formula  symmetry  functional  magnetic moment per atom [Bohr magnetons per atom]
Be3N2  Pn-3m  DFT-r2SCAN  0.00